Simulation summary

Compound & Symmetry & System & Theory & Remark & Result \\
\hline
bare IrO$_{2}$(110) surface & - & etch step *Ir + *OH + HF(g) → *Ir-F + H2O(g) (HF turning OH into H2O; once the site has reacted with 1 HF), cell area 1.20 nm² & r2SCAN+rVV10 & a structure isn't fully relaxed; other bonds change too & difference in zero-point vibrational energy between the separated products and the separated reactants -0.05 eV \\
VN & P-6m2 & interstitial Cd & PBEsol on r2SCAN geometries & not checked against measurements; a structure wasn't relaxed in its final electronic state; it pushes an atom of V off its site & dissolution energy of Cd, referenced to bulk Cd 15.87 eV \\
β-Ga2O3 & C2/m & Ge on Ga's site next to Mg on Ga's site, charge 0, on the Ga site with 4 O at 1.84 to 1.87 Å and the Ga site with 6 O at 1.94 to 2.07 Å, atom: Ge with 4 O at 1.74 to 1.79 Å, part of the defect & HSE06 ΔSCF on r2SCAN geometries & such values missed their lab check & Ge 2p core-level shift with respect to Ge_Ga in the +1 charge state -0.44 eV \\
elementary step CH$_{3}$OH* + Br* → CH$_{3}$O* + HBr* on W(110) & - & - & r2SCAN+rVV10//rev-vdW-DF2 & the same calculation in rev-vdW-DF2 missed its lab check & activation barrier from reactants adsorbed at infinite separation 1.44 eV \\